First-principles data

According to rev-vdW-DF2, SiFCH3 adsorbed on Ru(0001) has a shortest bond from adsorbate Si to surface Ru of 2.40 Å, a C-H bond length within the adsorbate of 1.10 Å, a C-Si bond length within the adsorbate of 1.87 Å and a Si-F bond length within the adsorbate of 1.67 Å.
According to r2SCAN+rVV10, atomic F adsorbed on bare bixbyite In2O3(111) (adsorbate density 0.56 nm^-2) has a net Bader charge on the adsorbate of -0.79 e, a vacuum level shift on adsorption of 0.09 eV and a magnitude of the adsorbate's Hirshfeld spin moment of 0.00 μB.
According to LAK on r2SCAN geometries, germanium (space group Fd-3m) substitutionally doped with aluminum to 8.1×10²⁰ atoms/cm³ (1.85 atomic percent) (neutral dopants arranged periodically, fixed undoped r2SCAN cell, without spin-orbit interaction, E_c evaluated at L) (remark: not checked against measurements) has a Fermi level below the valence band edge (undoped host with as many holes in jellium) of 0.357 eV.
According to r2SCAN+rVV10, bis(tert-butylimido)bis(dimethylamido)molybdenum adsorbed on a full inhibitor layer of butanethiol (bound by BuSH → C4H9S* + ½ H2; 5.6 per nm²) on bare TiN(100) (1.78 nm² cell) (remark: not checked against measurements; the reference layer relaxed to a lower form) has a molecular adsorption energy (negative if bound) of -0.59 eV.
According to r2SCAN ΔSCF, a Ga atom (with a share of the trapped electrons; neighbours O at 1.87, 1.87 and 1.97 Å; nearest metal Zn at 2.55 Å; 1.53 Å from the defect) at an O vacancy (charge 0; the missing O was bonded to 1 In, 1 Ga and 1 Zn; nearest metals Ga at 1.5 Å, Zn at 1.6 Å, In at 2.2 Å, Zn at 3.3 Å and Zn at 3.4 Å) in amorphous In-Ga-Zn oxide (In:Ga:Zn = 2:1:2) (remark: not checked against measurements; a learned potential made the glass) has a core-level Ga 2p binding-energy shift (relative to its element's mean in the defect-free film) of -0.38 eV.
According to LAK on r2SCAN geometries, an O atom (bonded to 1 In, 1 Ga and 2 Zn; 2.68 Å from the defect) at interstitial H (charge -1; as a hydroxyl; nearest metals In at 2.5 Å, Ga at 2.6 Å, In at 2.8 Å, In at 2.8 Å and Zn at 2.9 Å) in amorphous InGaZnO4 of low density (5.53 g/cm³) (remark: such values missed their lab check; a learned potential made the glass; it may ionize in a larger cell; metals trap two of the electrons, and in HSE06 such forms are almost never as stable as charge +1) has a quadrupole coupling C_Q of ¹⁷O of 2.04 MHz.
According to ωB97M-V//r2SCAN+rVV10, O2 on amorphous Al2O3 with fluorine at 7.2 per nm² (associative (non-dissociative) adsorption at 0.90 nm⁻²) (remark: not checked against measurements; one small patch, and a learned potential made the glass; the surface is metastable, as it has a lower form) has an adsorption energy (negative if bound) of -0.25 eV.
At the ωB97X-D3(BJ) level, gaseous SeCl(NHMe) (name: chloro(methylamido)selenium) shows a zero-point energy of 1.542 eV, a lowest harmonic wavenumber of 113 cm-1 and a highest harmonic wavenumber of 3602 cm-1.
At the transition-state theory on optB88-vdW//r2SCAN+rVV10 level, bis(tert-butylimido)bis(dimethylamido)molybdenum adsorbed on a full inhibitor layer of trimethoxy(propyl)silane (bound by Si(nPr)(OMe)3 → SiC5H13O2* + CH2O* + ½ H2; 2.0 per nm²) on clean Mo(110) (1.54 nm² supercell, gas pressure 10 Pa) (remark: not checked against measurements; with estimated vibrations) shows a log10 of the equilibrium fractional coverage by the intact molecule, ignoring reactions (250 °C) of -5.6.
According to r2SCAN ΔSCF, an In atom (with a share of the trapped electrons; neighbours O at 2.20, 2.20, 2.25 and 2.46 Å; nearest metal Zn at 2.85 Å; 3.07 Å from the defect) at interstitial H (charge -1; as a hydroxyl; nearest metals Zn at 2.3 Å, Zn at 2.4 Å, Zn at 2.4 Å, Zn at 2.5 Å and In at 2.8 Å) in amorphous In-Zn-O with In:Zn = 1:5 (remark: not checked against measurements; a learned potential made the glass; it may ionize in a larger cell; metals trap two of the electrons, and in HSE06 such forms are almost never as stable as charge +1; without the cell's charged background, about 0.2 eV higher per unit of positive charge) has a core-level In 3d binding-energy shift (relative to its element's mean in the defect-free film) of -0.44 eV.
According to rev-vdW-DF2, substitutional S at the Ru site 4.2 Å below the Ru/Si-terminated (110) surface of CsCl-type RuSi (remark: this method missed its lab check on pure metals) has a substitution energy (S taken from gaseous H2S minus H2, Ru returned to solid Ru) of 3.91 eV.
According to PBEsol + Boltzmann transport with a constant mean free path, cubic Laves phase LaAl2 (r²SCAN geometry) (remark: not checked against measurements) has a transverse orbital magnetoresistance Δρ/ρ (averaged over three axes, with field times mean free path at 100 T nm) of 1.8 %, a transverse orbital magnetoresistance Δρ/ρ (averaged over three axes, with field times mean free path at 1000 T nm) of 36 %, a longitudinal orbital magnetoresistance Δρ/ρ (averaged over three axes, with field times mean free path at 100 T nm) of 0.59 % and a longitudinal orbital magnetoresistance Δρ/ρ (averaged over three axes, with field times mean free path at 1000 T nm) of 13 %.